Computed values

ZnBe2Te3 (Cc), (101) surface, ending in Te over ZnBe2Te, from the bulk band edges
functional: r²SCAN
electron affinity: 2.97 eV

Sr3In2P4 (#58), hydrogen interstitial (H_{i})
functional: HSE
transition level above valence band (+1/-1): 1.05 eV
transition level below conduction band (+1/-1): 0.28 eV

tetragonal SrTiO3, migration of the C_{O}–V_{O} pair, q = 0
functional: r²SCAN
migration barrier (in all three dimensions): 2.14 eV
top of the highest hop in which the guest moves: 2.14 eV

LaPdSb2 (#129), (001) face, La termination above Sb
functional: r2SCAN+rVV10
work function: 2.61 eV

corundum Al2O3, migration of the Cl_{O}–V_{O} pair, q = +1
functional: RPA+ on r2SCAN's orbitals
remark: At the highest saddle the closed shell isn't the lowest electronic state; this method missed its lab check
migration barrier (within the (0 0 1) plane): 5.13 eV

GaN, Cl migration by the interstitial mechanism, wurtzite, charge +1
functional: r²SCAN
remark: this method missed its lab check
migration barrier (in all three dimensions): 1.03 eV

ScIn(BO3)2 (R-3), (10-14) surface, ending in 2 O over ScInB2O2, from the bulk band edges
functional: HSE
electron affinity: 2.41 eV

Ba3In2P4 (#15), phosphorus self-interstitial (P_{i})
functional: r2SCAN+rVV10 with HSE06 band edges
zero phonon line (electron capture at charge 0): 1.10 eV
relaxation energy (electron capture at charge 0): 0.43 eV
mean phonon energy (electron capture at charge 0): 24 meV
lower bound on the Huang Rhys factor (electron capture at charge 0): 18.0
classical barrier to nonradiative capture (electron capture at charge 0): 0.26 eV
emission peak if radiative (electron capture at charge 0): 0.67 eV

CaZnSi2O6 clinopyroxene, zinc antisite on the calcium site (Zn_{Ca})
functional: r2SCAN with HSE06 band edges
transition level above valence band (0/-1): 5.63 eV
transition level below conduction band (0/-1): 0.54 eV
transition level above valence band (-1/-2): 5.80 eV
transition level below conduction band (-1/-2): 0.38 eV

Zn2P2S6 (#12), vacancy on the sulfur sublattice (V_{S}), site 8j at 0.25 0.33 0.25
functional: DD-RSH-CAM
transition level above valence band (+2/0): 0.52 eV
transition level below conduction band (+2/0): 3.19 eV

InCrO4 (Cmcm), (001) surface, ending in half a plane of In over O
functional: r2SCAN+U
outer atoms move out from slab middle (In): 0.22 Å

L12 MnZn3 (#221), (110) face, half a plane of MnZn termination above 2 Zn
functional: r²SCAN
moment within spheres of topmost atoms (Mn): 4.17 μB

monoclinic HfO2 (#14), carbon-yttrium pair (C_{O}–Y_{Hf})
functional: r²SCAN
binding energy (positive if they attract) (C_O(+4) + Y_Hf(-1) → C_O–Y_Hf(+3)): 1.10 eV
binding energy (positive if they attract) (C_O(+3) + Y_Hf(-1) → C_O–Y_Hf(+2)): 1.05 eV
binding energy (positive if they attract) (C_O(+1) + Y_Hf(-1) → C_O–Y_Hf(0)): 0.57 eV
binding energy (positive if they attract) (C_O(-1) + Y_Hf(-1) → C_O–Y_Hf(-2)): -0.23 eV
binding energy (positive if they attract) (C_O(-2) + Y_Hf(-1) → C_O–Y_Hf(-3)): -0.89 eV

SrLaRh4 (F-43m), (100) surface, ending in half a plane of La over 2 Rh
functional: r²SCAN
work function: 3.14 eV

SrCu9Sn4 (#140), (110) face, half a plane of Sr termination above Sn
functional: r²SCAN
outer atoms move out from slab middle (Sr): -0.25 Å

NdRh2Si2 (I4/mmm), (103) surface, ending in Rh over Si
functional: r²SCAN
outer atoms move out from slab middle (Rh): -0.27 Å

Ge3Se4 (#12)
functional: r²SCAN
nearest neighbours (Ge–Se): 2.59 Å

Zn2P2Se6 (#148), (10-14) face, Se (out of ZnSe2) termination above ZnSe (out of ZnSe2) and P
functional: r2SCAN+rVV10
surface energy: 0.28 J/m2

zinc-blende InP (F-43m), interstitial H next to interstitial H
functional: HSE
binding energy (positive if they attract) (Fermi level at the valence band's top): -0.29 eV
binding energy (positive if they attract) (Fermi level at mid-gap): 0.67 eV
binding energy (positive if they attract) (Fermi level at the conduction band's bottom): 1.92 eV
binding energy (positive if they attract) (between neutral defects): 2.02 eV

Zn0.375Mg0.625TiO3 (#148), randomly substituted solid solution
functional: r²SCAN
mixing energy: -0.9 meV/atom
interaction parameter: -0.018 eV per shared site
density: 4.39 g/cm³
volume above Vegard's law: 0.0 %

Zr0.625Sn0.375O2 (#60), randomly substituted solid solution
functional: r²SCAN
mixing energy: 36.9 meV/atom
interaction parameter: 0.473 eV per shared site
density: 6.04 g/cm³
volume above Vegard's law: 3.2 %

4H-SiC, substitutional germanium on the silicon site (Ge_{Si}), site 2b at 1/3 2/3 0.25, in the growth that favours it most
functional: r2SCAN with HSE06 band edges
formation energy with Fermi level at valence band top (charge 0): 0.84 eV

double perovskite Sr2MgMoO6 (#87), vacancy on the molybdenum sublattice (V_{Mo})
functional: HSE
remark: further charges may be stable
transition level above valence band (-2/-6): 2.72 eV
transition level below conduction band (-2/-6): 0.83 eV

CoAs2 (#14), substitutional nitrogen on the arsenic site (N_{As}), site 4e at 0.16 0.13 0.83, in the growth that favours it most
functional: r2SCAN with HSE06 band edges
formation energy with Fermi level at valence band top (charge 0): 3.03 eV

hexagonal La2O3, fluorine-germanium pair (F_{O}–Ge_{La})
functional: HSE
remark: the host may rearrange around F_O–Ge_La(-2)
metastable transition level above valence band (-1/-2): 4.05 eV
metastable transition level below conduction band (-1/-2): 1.26 eV
metastable transition level above valence band (-2/-3): 4.70 eV
metastable transition level below conduction band (-2/-3): 0.61 eV

LaIn0.375Sc0.625O3 (#62), randomly substituted solid solution
functional: r²SCAN
volume: 13.6 Å³/atom

BaSr3O4 (#65), vacancy on the strontium sublattice (V_{Sr}), site 4f at 0.25 0.25 0.5
functional: r2SCAN with HSE06 band edges
remark: further charges may be stable
transition level above valence band (-1/-2): 1.07 eV
transition level below conduction band (-1/-2): 3.10 eV

half-Heusler TiPtGe (F-43m), N on Ge's site, in the growth that favours it most
functional: r2SCAN with HSE06 band edges
formation energy with Fermi level at valence band top (charge +1): 5.48 eV
formation energy with Fermi level at valence band top (charge 0): 5.80 eV
formation energy with Fermi level at valence band top (charge -1): 6.42 eV
formation energy with Fermi level at valence band top (charge -2): 7.17 eV
formation energy with Fermi level at valence band top (charge -3): 8.13 eV

In2MoO4(TeO3)2 (#14), substitutional tin on the indium site (Sn_{In}), site 4e at 0.18 0.74 0.13
functional: r2SCAN+rVV10 with HSE06 band edges
transition level above valence band (+1/0): 2.94 eV
transition level below conduction band (+1/0): 0.98 eV

CaCuSb (P63/mmc), Li on Ca's site
functional: r2SCAN with HSE06 band edges
transition level above valence band (0/-1): 0.01 eV
transition level below conduction band (0/-1): 0.29 eV

CdGeAsP (#9), substitutional aluminum on the germanium site (Al_{Ge})
functional: HSE
transition level above valence band (0/-1): 0.01 eV
transition level below conduction band (0/-1): 1.01 eV

BaSi2O2N2 (#60), vacancy on the nitrogen sublattice (V_{N})
functional: r2SCAN with HSE06 band edges
zero phonon line (electron capture at charge +2): 2.35 eV
relaxation energy (electron capture at charge +2): 1.74 eV